Calculated properties

When a surface Zr atom (bonded to 6 O, and to N of the adsorbate; 1.5 Å below the adsorbate-free surface's top heavy atom) beside the adsorbed product of the step O-Zr(C5H5)(NMe2)2* → O-ZrH(C5H5)(NMe2)* + MeN=CH2 (earlier: ZrCp(NMe2)3 binds at O-H and loses NMe2 as HNMe2) on hydroxylated m-ZrO2(-111) at a bridging OH coverage of 4.5 nm⁻² (surface coverage 0.75 nm⁻²) is calculated with HSE06 ΔSCF on r2SCAN+rVV10 geometries (remark: its lab check passed, but had no case like this; the product may have lower forms; less sure for a transition metal in a compound), the ΔEB(Zr 3d5/2) relative to the substrate line is -0.07 eV.